Computed values

1. BiScO4 (space group P2/c): strained cells' levels (r2SCAN, without spin-orbit coupling) electrons' deformation potential 3.9 eV
2. K2Sb4S7 (space group C2/c): HSE calculated band gap 2.08 eV